At the PET-OMAD-S (machine-learned potential) level, a MgLaPt4Al2(11-20) slab (space group R-3m) (6.4 Å slab) shows a specific surface energy of 1.27 J/m2. At the HISS level, a Sc5Bi(010) slab (space group Cmmm) (7.0 Å slab) (remark: doubtful: it includes the strain energy of another functional's geometry) shows a specific surface energy of 1.51 J/m2. According to HSE06, a Ba3Sr(001) slab (space group Cmcm) (10.3 Å slab) (remark: doubtful: it includes the strain energy of another functional's geometry) has a specific surface energy of 0.31 J/m2. According to HSE06, the (11-20) surface of SrZnOTe (space group P63mc) (8.3 Å film) has a specific surface energy of 0.42 J/m2. At the r²SCAN level, a Ti2V3Si4(100) slab (space group P21/c) (12.1 Å slab) shows a specific surface energy of 2.17 J/m2. According to r²SCAN, a BaIrSbO6(11-20) slab (space group P312) (8.0 Å slab) has a specific surface energy of 0.97 J/m2. At the r²SCAN level, the (110) surface of Sc3NiZn2 (space group P4/mmm) (9.1 Å film) shows a specific surface energy of 1.41 J/m2. According to vdW-DF3-opt1, a BaNiZnAs2(100) slab (space group I-4m2) (8.2 Å slab) (remark: doubtful: it includes the strain energy of another functional's geometry) has a specific surface energy of 0.78 J/m2. According to PBEsol, a ScRh4(110) slab (space group I4/m) (12.9 Å slab) has a specific surface energy of 2.87 J/m2. At the PBEsol level, a Nb8Ge(110) slab (space group Fmmm) (8.3 Å slab) shows a specific surface energy of 2.40 J/m2. According to r²SCAN, a Ga2NP(110) slab (space group Pmc21) (6.1 Å slab) has a specific surface energy of 0.76 J/m2. According to MS-B86bl, a Pt3In(100) slab (space group I4/mmm) (4.1 Å slab) (remark: doubtful: it includes the strain energy of another functional's geometry) has a specific surface energy of 1.55 J/m2.